Calculated properties

Compound, Symmetry, System, Method, Result, lab value
Sc2ZnSnO6, R3, -, HSE06, formation energy -2.67 eV per atom, -
LiNbO3-type ZnTiO3, R3c, "+3% biaxial strain in the (0001) plane, other dimensions held", PBEsol+DMFT, calculated band gap 3.92 eV, unstrained ZnTiO3 (R-3): band gap 3.1 eV